[HSE06 on r2SCAN+rVV10 geometries] a bilayer of SnSSe (S-Sn-Se from the bottom) on HfSe2 in AbC AcB stacking, sites lettered from the bottom, anions in capitals, strained to a common lattice (remark: not checked against measurements): valence-band maximum (VBM) at Γ vs. vacuum above the slab = -5.778 eV, VBM weight on layer 1 from the bottom = 100 %, VBM weight on layer 2 from the bottom = 0.00 %, M-point conduction-band minimum (CBM) measured from the upper-surface vacuum level = -4.895 eV, layer-resolved CBM weight (layer 1, numbered bottom to top) = 2 %, layer-resolved CBM weight (layer 2, numbered bottom to top) = 98 %
[r2SCAN+rVV10] a bilayer of PtSSe (S-Pt-Se from the bottom) on PtSe2 in AbC AbC stacking, sites lettered from the bottom, anions in capitals, strained to a common lattice (remark: not checked against measurements): VBM relative to the vacuum level above (at 0.21 of the way from Γ to K) = -4.972 eV, VBM weight on layer 1 from the bottom = 60 %, VBM weight on layer 2 from the bottom = 40 %, conduction band minimum (CBM) relative to the top-side vacuum level, at 0.52 of the way from Γ to M = -4.311 eV, layer-resolved CBM weight (layer 1, numbered bottom to top) = 31 %, layer-resolved CBM weight (layer 2, numbered bottom to top) = 69 %
[rev-vdW-DF2 with spin-orbit coupling] SnSSe (Se/Sn/S, bottom to top) atop monolayer PtSe2, AbC AcB stacking, bottom-up stacking notation, uppercase anions, strained into a commensurate 1×1 cell (remark: not checked against measurements; rough, as the gap is nearly or fully closed): VBM relative to the vacuum level above (at 0.34 of the way from Γ to K) = -5.781 eV, VBM weight on layer 1 from the bottom = 85 %, VBM weight on layer 2 from the bottom = 15 %, M-point conduction-band minimum (CBM) measured from the upper-surface vacuum level = -5.665 eV, layer-resolved CBM weight (layer 1, numbered bottom to top) = 4 %, layer-resolved CBM weight (layer 2, numbered bottom to top) = 96 %
[optB86b-vdW] a bilayer of HfSSe (S-Hf-Se from the bottom) on HfS2 in AbC BcA stacking, sites lettered from the bottom, anions in capitals, strained to a common lattice (remark: not checked against measurements): VBM relative to the vacuum level above = -5.782 eV, vacuum-aligned CBM (top-side vacuum reference) = -5.359 eV
[r2SCAN+rVV10] antiparallel bilayer ZnBr2 (CdI2 structure) in AbC AcB stacking, stacking sequence read from the bottom up, capital letters denote anions (remark: not checked against measurements): VB maximum at 0.24 of the Γ-to-M segment (upper vacuum level set to zero) = -7.320 eV, VBM weight on layer 1 from the bottom = 52 %, VBM weight on layer 2 from the bottom = 48 %, M-point conduction-band minimum (CBM) measured from the upper-surface vacuum level = -3.388 eV, layer-resolved CBM weight (layer 1, numbered bottom to top) = 42 %, layer-resolved CBM weight (layer 2, numbered bottom to top) = 58 %
[rev-vdW-DF2] bilayer of HfSSe (S-Hf-Se from the bottom) in AbC AcB stacking, stacking sequence read from the bottom up, capital letters denote anions (remark: not checked against measurements): VBM relative to the vacuum level above = -5.868 eV, vacuum-aligned CBM (top-side vacuum reference) = -5.233 eV
[LDA] parallel-aligned van der Waals bilayer of WSi2N4 with an AbBcBbA bottom layer and a BcCaCcB top layer, under -4% biaxial strain, stacking listed bottom to top, anions in uppercase (remark: not checked against measurements): VBM relative to the vacuum level above = -5.820 eV, vacuum-aligned CBM (top-side vacuum reference) = -3.385 eV
[rev-vdW-DF2] monolayer ZrSe2 on a polar monolayer of CuBiP2Se6, √3×√3 on 1×1 cells, rotated by 30°, the polar layer strained to fit, the polar layer's dipole towards ZrSe2, which lies on its side with the Cu (remark: not checked against measurements): VBM relative to the vacuum level above = -5.746 eV, vacuum-aligned CBM (top-side vacuum reference) = -5.354 eV
[r2SCAN+rVV10] monolayer ZrSSe on monolayer ZrS2, Se-Zr-S from the bottom, in AbC BcA stacking, bottom-up stacking notation, uppercase anions, strained into a commensurate 1×1 cell (remark: not checked against measurements): valence-band maximum (VBM) at Γ vs. vacuum above the slab = -6.141 eV, VBM weight on layer 1 from the bottom = 0.00 %, VBM weight on layer 2 from the bottom = 100 %, M-point conduction-band minimum (CBM) measured from the upper-surface vacuum level = -5.262 eV, layer-resolved CBM weight (layer 1, numbered bottom to top) = 49 %, layer-resolved CBM weight (layer 2, numbered bottom to top) = 51 %
[HSE06 on r2SCAN+rVV10 geometries] monolayer of NbOCl2 isostructural with NbOI2, biaxial strain ε = -1%, relaxation started from a polar configuration (remark: not checked against measurements): valence band maximum at the S point with respect to the top-surface vacuum level = -6.787 eV, conduction band minimum at Y relative to the top vacuum level = -4.998 eV
[rev-vdW-DF2 with spin-orbit coupling] GaSe/Al2Se3 heterobilayer with polar α-In2Se3-type Al2Se3, 1×1-on-1×1 interface, polar layer strained to the common lattice, its dipole oriented away from the GaSe adjoining its hexacoordinate side (remark: not checked against measurements): VBM relative to the vacuum level above (at 0.21 of the way from Γ to K) = -5.865 eV, VBM weight on layer 1 from the bottom = 11 %, VBM weight on layer 2 from the bottom = 89 %, M-point conduction-band minimum (CBM) measured from the upper-surface vacuum level = -4.977 eV, layer-resolved CBM weight (layer 1, numbered bottom to top) = 97 %, layer-resolved CBM weight (layer 2, numbered bottom to top) = 3 %
[LDA] bilayer of GaSe-type In2SeTe (Se-In-In-Te from the bottom) in AbbA CaaC stacking, stacking sequence read from the bottom up, capital letters denote anions (remark: not checked against measurements): VBM relative to the vacuum level above = -5.246 eV, vacuum-aligned CBM (top-side vacuum reference) = -4.461 eV
[rev-vdW-DF2] 5-layer stack of InSe in AbbA BccB CaaC AbbA CaaC stacking, stacking sequence read from the bottom up, capital letters denote anions (remark: not checked against measurements): VBM relative to the vacuum level above = -5.586 eV, vacuum-aligned CBM (top-side vacuum reference) = -5.071 eV
[HSE06 on r2SCAN+rVV10 geometries] a parallel bilayer of Bi2Te3 in AbCaB CaBcA stacking, sites lettered from the bottom, anions in capitals (remark: not checked against measurements): VBM relative to the vacuum level above (at 0.04 of the way from Γ to K) = -5.393 eV, VBM weight on layer 1 from the bottom = 50 %, VBM weight on layer 2 from the bottom = 50 %, CBM energy at the Γ point referenced to the top-surface vacuum level = -4.331 eV, layer-resolved CBM weight (layer 1, numbered bottom to top) = 50 %, layer-resolved CBM weight (layer 2, numbered bottom to top) = 50 %
[HSE06 on r2SCAN+rVV10 geometries] monolayer PtSSe on monolayer ZrS2, S-Pt-Se from the bottom, in AbC BcA stacking, bottom-up stacking notation, uppercase anions, strained into a commensurate 1×1 cell (remark: not checked against measurements): VBM relative to the vacuum level above (at 0.25 of the way from Γ to K) = -5.995 eV, VBM weight on layer 1 from the bottom = 20 %, VBM weight on layer 2 from the bottom = 80 %, M-point conduction-band minimum (CBM) measured from the upper-surface vacuum level = -4.396 eV, layer-resolved CBM weight (layer 1, numbered bottom to top) = 99 %, layer-resolved CBM weight (layer 2, numbered bottom to top) = 1 %
[rev-vdW-DF2] bilayer of BiTeCl (Cl-Bi-Te from the bottom) on BiTeCl (Te-Bi-Cl from the bottom) in AbC BcA stacking, stacking sequence read from the bottom up, capital letters denote anions (remark: not checked against measurements): VBM relative to the vacuum level above = -5.997 eV
[LDA] a bilayer of SnSSe (Se-Sn-S from the bottom) on SnS2 in AbC BcA stacking, sites lettered from the bottom, anions in capitals, strained to a common lattice (remark: not checked against measurements): VBM relative to the vacuum level above = -6.312 eV, vacuum-aligned CBM (top-side vacuum reference) = -5.903 eV
[rev-vdW-DF2 with spin-orbit coupling] AbbA BccB-stacked parallel GaSe bilayer, out-of-plane pressure of 1 GPa, stacking labeled bottom to top, anions in uppercase (remark: not checked against measurements): VBM relative to the vacuum level above (at 0.14 of the way from Γ to K) = -5.584 eV, VBM weight on layer 1 from the bottom = 49 %, VBM weight on layer 2 from the bottom = 51 %, CBM energy at the Γ point referenced to the top-surface vacuum level = -4.310 eV, layer-resolved CBM weight (layer 1, numbered bottom to top) = 50 %, layer-resolved CBM weight (layer 2, numbered bottom to top) = 50 %
[optB86b-vdW] parallel bilayer of GaSe-type AlTe in AbbA BccB stacking, stacking sequence read from the bottom up, capital letters denote anions (remark: not checked against measurements): VBM relative to the vacuum level above = -5.200 eV, vacuum-aligned CBM (top-side vacuum reference) = -3.768 eV
[rev-vdW-DF2] monolayer PtSe2 on a polar monolayer of CuBiP2S6, √3×√3 on 1×1 cells, rotated by 30°, the polar layer strained to fit, the polar layer's dipole away from PtSe2, which lies on its side without the Cu (remark: not checked against measurements): VBM relative to the vacuum level above = -5.859 eV, vacuum-aligned CBM (top-side vacuum reference) = -4.614 eV
[LDA] CdI2-type ZnBr2 layer stacked antiparallel on HfSe2 in the AbC AcB configuration, bottom-up stacking notation, uppercase anions, strained into a commensurate 1×1 cell (remark: not checked against measurements): VBM relative to the vacuum level above = -5.385 eV, vacuum-aligned CBM (top-side vacuum reference) = -5.120 eV
[r2SCAN+rVV10] GaSe-type Ga2SeTe homobilayer with Te-terminated inner faces and Se-terminated outer faces in AbbA BccB stacking, Ga pairs in the middle of each layer, stacking sequence read from the bottom up, capital letters denote anions (remark: not checked against measurements): VBM relative to the vacuum level above (at 0.19 of the way from Γ to K) = -5.655 eV, VBM weight on layer 1 from the bottom = 48 %, VBM weight on layer 2 from the bottom = 52 %, CBM energy at the Γ point referenced to the top-surface vacuum level = -4.136 eV, layer-resolved CBM weight (layer 1, numbered bottom to top) = 53 %, layer-resolved CBM weight (layer 2, numbered bottom to top) = 47 %
[rev-vdW-DF2] a bilayer of GaSe-type GaInS2 (S-In-Ga-S from the bottom) on SnS2 in AbC BccB stacking, sites lettered from the bottom, anions in capitals, strained to a common lattice (remark: not checked against measurements): VBM relative to the vacuum level above = -6.265 eV, vacuum-aligned CBM (top-side vacuum reference) = -5.137 eV
[r2SCAN+rVV10] bilayer of GaSe-type GaInSe2 (Se-In-Ga-Se from the bottom) on ZrSe2 in AbC AccA stacking, bottom-up stacking notation, uppercase anions, strained into a commensurate 1×1 cell (remark: not checked against measurements): valence-band maximum (VBM) at Γ vs. vacuum above the slab = -5.772 eV, VBM weight on layer 1 from the bottom = 96 %, VBM weight on layer 2 from the bottom = 4 %, M-point conduction-band minimum (CBM) measured from the upper-surface vacuum level = -4.821 eV, layer-resolved CBM weight (layer 1, numbered bottom to top) = 99 %, layer-resolved CBM weight (layer 2, numbered bottom to top) = 1 %